DFT results

SiF3I adsorbate on a Si/Ti-terminated (131) slab of C54-type TiSi2 (bulk axes a < b < c) | rev-vdW-DF2 (remark: this method missed its lab check) | adsorbate binding energy (negative = attractive): -0.88 eV | E_form using HF, SiH4, HI and H2 gases as references: -5.30 eV
H2O adsorbed on Pt(111) | r2SCAN+rVV10//rev-vdW-DF2 (remark: the same calculation in rev-vdW-DF2 missed its lab check) | adsorbate binding energy (negative = attractive): -0.54 eV
adsorbed cyclo-CH2CH2CH2CH2CHCH on the (110) surface of tungsten | RPBE//rev-vdW-DF2 (remark: the same calculation in rev-vdW-DF2 missed its lab check) | adsorbate binding energy (negative = attractive): -0.47 eV | E_form using CH4 gas and H2 gas as references: 5.56 eV
SF6 adsorbed at the bare (010) face of β-Ga2O3, associative (non-dissociative) adsorption at 0.73 nm⁻² | rev-vdW-DF2//r2SCAN+rVV10 (remark: not checked against measurements; the surface is metastable, as it has a lower form) | electronic adsorption energy ΔE_ads, exothermic negative: -0.26 eV
Co/Si-terminated CoSi(100) with adsorbed SiCl3F | rev-vdW-DF2 (remark: this method missed its lab check) | adsorbate binding energy (negative = attractive): -0.59 eV | E_form using HF, SiH4, HCl and H2 gases as references: -4.23 eV
SiF4/Cl/Si0.5Ge0.5(100)-(2×1) with 1 ML Cl, i.e. one Cl per surface dimer atom, associative (non-dissociative) adsorption at 0.82 nm⁻² | r2SCAN+rVV10 (remark: not checked against measurements; one random arrangement of the alloy) | electronic adsorption energy ΔE_ads, exothermic negative: -0.19 eV
atomic nitrogen on the bare Ta(110) surface, 0.81/nm² coverage | r2SCAN+rVV10 (remark: this method missed its lab check) | electronic adsorption energy ΔE_ads, exothermic negative: -8.27 eV | energy of adsorption from half an isolated N2 molecule: -3.48 eV
Rh(CH2CHCH2)(CO)2/Rh(111) | r2SCAN+rVV10//rev-vdW-DF2 (remark: the same calculation in rev-vdW-DF2 missed its lab check; the slab's lower magnetic state isn't used) | adsorbate binding energy (negative = attractive): -3.78 eV | energy of formation from Rh(s), CH4(g), H2O(g) and H2(g): 4.83 eV
adsorbed Si2Cl6 on Si-terminated tetragonal MoSi2(112) | rev-vdW-DF2 (remark: this method missed its lab check) | adsorbate binding energy (negative = attractive): -0.58 eV | formation energy (gas-phase references: HCl, SiH4, H2): -5.33 eV
CH2CHCHCH2-precovered Ru(0001) (2.0 CH2CHCHCH2 per nm²) with adsorbed NH3, A = 1.02 nm² | optB88-vdW//rev-vdW-DF2 (remark: the same calculation in rev-vdW-DF2 missed its lab check on clean surfaces) | adsorbate binding energy (negative = attractive): -0.80 eV | adsorption energy penalty vs. the clean surface (positive = weaker binding): 0.37 eV
AlMe2(OiPr) adsorbed on bare α-Al2O3(0001), associative (non-dissociative) adsorption at 0.73 nm⁻² | rev-vdW-DF2//r2SCAN+rVV10 (remark: not checked against measurements; counts from the monomer, though the vapour can be largely dimers; at best metastable, as a reacted form is lower in r2SCAN+rVV10) | electronic adsorption energy ΔE_ads, exothermic negative: -4.58 eV
AlCl3 on low-cristobalite SiO2(101) with OSiMe3 and OH densities of 2.4 and 2.4 per nm², respectively, associative (non-dissociative) adsorption at 0.61 nm⁻² | RPA@PBEsol//r2SCAN+rVV10 (remark: not checked against measurements; distant slab atoms move, so it may depend on the cell's size; one of several forms of this termination; counts from the monomer, though the vapour can be largely dimers) | electronic adsorption energy ΔE_ads, exothermic negative: -1.29 eV
SiMe3(NMe2) adsorbed on bare monoclinic HfO2(001), coverage 0.95 per nm², intact | ωB97M-V//r2SCAN+rVV10 (remark: not checked against measurements; the surface is metastable, as it has a lower form; a bond of the surface opens) | electronic adsorption energy ΔE_ads, exothermic negative: -1.71 eV
Zr(NEtMe)4 adsorbed on bare bixbyite In2O3(111), associative (non-dissociative) adsorption at 0.56 nm⁻² | RPBE-D3//r2SCAN+rVV10 (remark: not checked against measurements) | electronic adsorption energy ΔE_ads, exothermic negative: -2.38 eV
COS adsorbed on the (0001) face of β-Si3N4 carrying 6.0 × 10¹⁴ cm⁻² NH2 and 6.0 × 10¹⁴ cm⁻² NH, associative (non-dissociative) adsorption at 0.67 nm⁻² | rev-vdW-DF2//r2SCAN+rVV10 (remark: not checked against measurements) | electronic adsorption energy ΔE_ads, exothermic negative: -0.21 eV
C2H6 on fluorinated m-ZrO2(-111), surface F density 18.0 × 10¹⁴ cm⁻², associative (non-dissociative) adsorption at 0.75 nm⁻² | RPBE-D3//r2SCAN+rVV10 (remark: not checked against measurements; the surface is metastable, as it has a lower form) | electronic adsorption energy ΔE_ads, exothermic negative: -0.23 eV
Hf(NMe2)4 adsorbed on bare Ge(100), with buckled dimers (p(2×2)), associative (non-dissociative) adsorption at 0.78 nm⁻² | HSE06-D3//r2SCAN+rVV10 (remark: the same calculation in r2SCAN+rVV10 missed its lab check) | electronic adsorption energy ΔE_ads, exothermic negative: -2.95 eV
SiH4(ads) on Si-precovered Ir(111) with an Si areal density of 7.8 × 10^14 cm⁻², A = 1.03 nm² | optB88-vdW//rev-vdW-DF2 (remark: the same calculation in rev-vdW-DF2 missed its lab check on clean surfaces) | adsorbate binding energy (negative = attractive): -0.27 eV
Ni(tmeda)Cl2 adsorbed on Si-terminated NiSi2(111), tmeda: tetramethylethylenediamine | r2SCAN+rVV10//rev-vdW-DF2 (remark: the same calculation in rev-vdW-DF2 missed its lab check; may be bound too weakly, as this method favours another spin; some starts fell apart, so it may be short-lived) | adsorbate binding energy (negative = attractive): -1.36 eV | formation energy with Ni(s), CH4(g), NH3(g), HCl(g) and H2(g) as reference species: 3.71 eV
CH3CH2CH2CH3/TiSi(210) (Si termination, lattice parameters b < c < a) | rev-vdW-DF2 (remark: this method missed its lab check) | adsorbate binding energy (negative = attractive): -0.49 eV | E_form using CH4 gas and H2 gas as references: 1.46 eV
MeOH adsorbed on hydroxylated rutile SnO2(110), with 4.7 terminal OH and 4.7 bridging OH per nm², associative (non-dissociative) adsorption at 0.78 nm⁻² | rev-vdW-DF2//r2SCAN+rVV10 (remark: not checked against measurements; depends on the slab's thickness) | electronic adsorption energy ΔE_ads, exothermic negative: -0.65 eV
SiH3(NMe2) adsorbed on Si(111), with one CH3 on each top Si atom, associative (non-dissociative) adsorption at 0.87 nm⁻² | HSE06-D3//r2SCAN+rVV10 (remark: not checked against measurements) | electronic adsorption energy ΔE_ads, exothermic negative: -0.38 eV
H2Se on clean TiN(100), associative (non-dissociative) adsorption at 0.86 nm⁻² | rev-vdW-DF2 (remark: the same calculation in r2SCAN+rVV10 missed its lab check; the program warned about an electronic state) | electronic adsorption energy ΔE_ads, exothermic negative: -0.52 eV
CH2F2 on an otherwise clean Cu(111) surface, associative (non-dissociative) adsorption at 1.14 nm⁻² | rev-vdW-DF2 (remark: the same calculation in r2SCAN+rVV10 missed its lab check) | electronic adsorption energy ΔE_ads, exothermic negative: -0.17 eV